Task: estimate the HSE06@PBE result for a sheet of rhombohedral Bi1 Te3 Y1 [R3m, no. 160] (2 monolayers) (remark: doubtful).
Answer: IP 6.4 eV

Q: What does RPBE give for a sheet of Se2 Ti1?
A: The calculated E_gap is 0.0 eV.